r2SCAN-D4/SMD//B3LYP-D4 run on the aqueous cleavage of the Hf-O bond of Hf(OH)3-OY(OH)2(H2O) (a cluster model of doped or mixed HfO2) by acid hydrolysis with H3O⁺, 3 further explicit waters, etchant at 1 mol/L, hydrolysis (remark: this method missed its lab check; includes the metal's uptake of water; the metal may hold too few waters; forms with a further bridge, which can be much lower, were left out) finished: G(reactant complex) − G(separated reactants) at 25 °C = -142.7 kJ mol⁻¹
HSE06 (relaxed in HSE06) run on F_O in low-density a-InGaZnO₄ (4.75 g/cm³), oxygen position formerly bound to one gallium (1.82 Å) and two indium atoms (2.07, 2.17 Å) (remark: a learned potential made the glass; not checked against measurements; one site in one model) finished: Fermi level, counted upwards from the conduction band minimum, at which the ion takes two electrons and parts into a neutral O vacancy and a distant ion (charge +1) = 0.14 eV
rev-vdW-DF2 run on P-on-S substitutional defect in suspended monolayer 2H-WS₂ subjected to 2% equibiaxial tension (remark: a lower bound, as the guest's own compounds aren't counted; not checked against measurements) finished: charge-neutral formation energy, W-rich limit, P from black phosphorus = 0.66 eV, charge-neutral formation energy, S-rich limit, P from black phosphorus = 1.88 eV
r²SCAN run on wurtzite AlN with Ca on 8.33% of the cation sites and Ti on 8.33% of the cation sites, (0001) film at +2% biaxial strain, one quasi-random Al40Ca4Ti4N48 cell, uniform polarization reversal through the layered hexagonal structure (remark: not checked against measurements) finished: ferroelectric switching barrier = 241.3 meV per formula unit, energy offset of the reversed-polarization state from the starting state, without dopant migration = 15.1 meV per formula unit, switched charge density along c divided by two (P_s) = 116.8 μC cm⁻²